Calculated properties

| Formula | Symmetry | Case | Theory | E$_{vac}$ − E$_{CBM}$ [eV] |
|---|---|---|---|---|
| (001) K$_2$HgO$_2$ surface | I4/mmm | outermost layer K, subsurface O, from the bulk band edges | HSE06 hybrid DFT | 0.57 |
| (102) BaMnPF surface | P4/nmm | outermost layer MnF, subsurface Ba, from the bulk band edges | r2SCAN meta-GGA | 1.97 |
| Bi$_2$Pt$_2$O$_7$ (bismuth platinate) | Fd$\bar{3}$m | (100) surface plane, outermost layer half a plane of Bi$_2$Pt$_2$, subsurface O, from the bulk band edges | r2SCAN meta-GGA | 3.50 |
| blossite (copper pyrovanadate) | - | (110) surface plane, outermost layer 3 O (out of CuVO$_4$), subsurface CuVO (out of CuVO$_4$) and V, from the bulk band edges | r2SCAN meta-GGA | 6.36 |
| K5AuP2 | P63/mmc | (10-11) surface, ending in K over K, K and KP, from the bulk band edges | HSE06 hybrid DFT | 0.74 |
| (0001) Ag$_3$VSe$_3$S surface | R3m | outermost layer 3 Ag, subsurface S, from the bulk band edges | r2SCAN+rVV10 | 5.22 |
| (13$\bar{4}$4) LiSbS$_2$ surface | R$\bar{3}$ | outermost layer 0.333333 Li (out of LiSbS$_2$), subsurface Li$_{0.666667}$SbS$_2$ (out of LiSbS$_2$) and LiSbS$_2$, from the bulk band edges | HSE06 hybrid DFT | 3.62 |
| CaCO$_3$ (calcium carbonate) | P321 | (0001) surface plane, outermost layer half a plane of Ca, subsurface CO$_3$, from the bulk band edges | r2SCAN meta-GGA | 0.07 |